First-principles data

HfZrO4 [Pc], Al on Hf's site next to Ta on Hf's site, polar orthorhombic phase, Hf and Zr in alternate (001) planes, charge +1, spin 1/2, about C1 symmetry, nucleus: Zr with 7 O at 2.01 to 2.37 Å, 2.37 Å from the atom with the most spin / r²SCAN on HSE06 geometries (remark: the isotropic part is numerically unsure by about 3 MHz; the isotropic part lacks core polarization; in a test radical the isotropic part was over 25% off the all-electron value) / isotropic ⁹¹Zr HFCC: 3.22 MHz
baddeleyite (zirconia), Nb_Zr–F_i complex, charge -1, spin 1/2, about C1 symmetry, nucleus: Zr with 7 O at 2.04 to 2.30 Å, 3.8 Å from the atom with the most spin / DD-PBE0 on HSE06 geometries (remark: hardly checked against measurements for such a metal; the isotropic part is numerically unsure by about 3 MHz; the isotropic part lacks core polarization) / isotropic ⁹¹Zr HFCC: -7.38 MHz
aluminum nitride (AlN), S_N–Zr_Al complex, charge +1, spin 1/2, about Cs symmetry, nucleus: Zr with 4 N at 2.04 to 2.42 Å and 1 S at 2.44 Å, part of the defect and with the most spin / DD-PBE0 on HSE06 geometries (remark: hardly checked against measurements for such a metal; much of the isotropic part may be the PAW potential's error; the isotropic part is numerically unsure by about 3 MHz; the orbital term is left out, and may be large; the isotropic part lacks core polarization) / isotropic ⁹¹Zr HFCC: 96.3 MHz
zircon (ZrSiO4), H_i–H_i complex, charge -1, spin 1/2, about C1 symmetry, nucleus: Zr with 8 O at 2.19 to 2.33 Å and 1 H at 2.31 Å, with the most spin / PBEsol on HSE06 geometries (remark: hardly checked against measurements for such a metal; this charge is never the stable one; much of the isotropic part may be the PAW potential's error; the isotropic part is numerically unsure by about 3 MHz; the orbital term is left out, and may be large; the isotropic part lacks core polarization) / isotropic ⁹¹Zr HFCC: 65.0 MHz
monoclinic gallium oxide, Zr_Ga–O_i complex, charge 0, spin 1/2, on the Ga site with 6 O at a mean 2.00 Å, about C1 symmetry, nucleus: Zr with 7 O at 2.05 to 2.24 Å, part of the defect, 2.08 Å from the atom with the most spin / DD-PBE0 on HSE06 geometries (remark: this charge is never the stable one; the isotropic part is numerically unsure by about 3 MHz; the isotropic part lacks core polarization) / isotropic ⁹¹Zr HFCC: 16.2 MHz
monoclinic HfO2 [P21/c], Lu on Hf's site next to Zr on Hf's site, charge +1, spin 1, about C1 symmetry, nucleus: Zr with 7 O at 2.07 to 2.18 Å, part of the defect, 3.69 Å from the atom with the most spin / PBEsol on HSE06 geometries (remark: the isotropic part is numerically unsure by about 3 MHz; the isotropic part lacks core polarization) / isotropic ⁹¹Zr HFCC: 4.72 MHz
bixbyite In2O3 [Ia-3], Mg on In's site next to Zr on In's site, charge +1, spin 1/2, on the In site with 6 O at a mean 2.18 Å and the In site with 6 O at a mean 2.19 Å, about C1 symmetry, nucleus: Zr with 6 O at 2.05 to 2.20 Å, part of the defect, 4.98 Å from the atom with the most spin / DD-PBE0 on HSE06 geometries (remark: the isotropic part is numerically unsure by about 3 MHz; the isotropic part lacks core polarization) / isotropic ⁹¹Zr HFCC: -0.10 MHz
α-alumina, Mg_Al–Zr_Al complex, charge -1, spin 1/2, about C1 symmetry, nucleus: Zr with 6 O at 1.97 to 2.21 Å, part of the defect and with the most spin / hybrid DFT (HSE06) (remark: hardly checked against measurements for such a metal; much of the isotropic part may be the PAW potential's error; the isotropic part is numerically unsure by about 3 MHz; the orbital term is left out, and may be large; the isotropic part lacks core polarization) / isotropic ⁹¹Zr HFCC: 139 MHz